DFT results

1. Ca2MgPt3Zn4 (space group P-4m2): r²SCAN interband ε2 (3 eV) 7.7, interband ε2 (5 eV) 4.9
2. ScMgRu (space group No. 63): r²SCAN interband ε2 (0.5 eV) 57, interband ε2 (0.75 eV) 37, interband ε2 (1 eV) 23, interband ε2 (1.25 eV) 17, interband ε2 (1.5 eV) 22, interband ε2 (2 eV) 17
3. Tl3(SeO4)2 (space group R-3m): r2SCAN+rVV10 interband ε2 (3 eV) 0.29, interband ε2 (5 eV) 4.9
4. MgAgSn2 (space group P4/mmm): r²SCAN interband ε2 (0.5 eV) 110, interband ε2 (0.75 eV) 67, interband ε2 (1 eV) 40, interband ε2 (1.25 eV) 19, interband ε2 (1.5 eV) 15, interband ε2 (2 eV) 22
5. Sc$_4$GaTeSe$_2$ (space group No. 10): r²SCAN interband ε2 (3 eV) 6.6, interband ε2 (5 eV) 8.3
6. Au$_8$Zn$_3$Ga$_2$ (space group No. 65): r²SCAN interband ε2 (3 eV) 5.6, interband ε2 (5 eV) 4.0
7. Y$_3$CTe$_2$ (space group No. 15): r2SCAN+rVV10 interband ε2 (0.5 eV) 8.7, interband ε2 (0.75 eV) 3.1, interband ε2 (1 eV) 0.70, interband ε2 (1.25 eV) 0.80, interband ε2 (1.5 eV) 1.2, interband ε2 (2 eV) 3.6
8. Ba$_3$PtAu (space group No. 65): r²SCAN interband ε2 (3 eV) 4.9, interband ε2 (5 eV) 5.0
9. La$_7$Bi$_2$SbN$_2$ (space group No. 139): r2SCAN+rVV10 interband ε2 (3 eV) 11, interband ε2 (5 eV) 10
10. WPt$_8$ (space group No. 139): r²SCAN interband ε2 (0.5 eV) 88, interband ε2 (0.75 eV) 69, interband ε2 (1 eV) 61, interband ε2 (1.25 eV) 56, interband ε2 (1.5 eV) 57, interband ε2 (2 eV) 38
11. TmNiB$_4$ (space group No. 55): r²SCAN interband ε2 (0.5 eV) 51, interband ε2 (0.75 eV) 41, interband ε2 (1 eV) 24, interband ε2 (1.25 eV) 17, interband ε2 (1.5 eV) 13, interband ε2 (2 eV) 12
12. Ca2Ni2Si (space group Fdd2): r²SCAN interband ε2 (3 eV) 7.9, interband ε2 (5 eV) 5.0
13. NbRuZn4 (space group F-43m): r²SCAN interband ε2 (0.5 eV) 46, interband ε2 (0.75 eV) 25, interband ε2 (1 eV) 31, interband ε2 (1.25 eV) 18, interband ε2 (1.5 eV) 22, interband ε2 (2 eV) 34
14. Pt$_2$HfGa (space group No. 194): r²SCAN interband ε2 (0.5 eV) 28, interband ε2 (0.75 eV) 16, interband ε2 (1 eV) 8.1, interband ε2 (1.25 eV) 13, interband ε2 (1.5 eV) 18, interband ε2 (2 eV) 11
15. Mg4AuZn (space group I422): r²SCAN interband ε2 (3 eV) 5.3, interband ε2 (5 eV) 1.3
16. BaSbBr (space group No. 11): r2SCAN+rVV10 interband ε2 (3 eV) 4.1, interband ε2 (5 eV) 4.8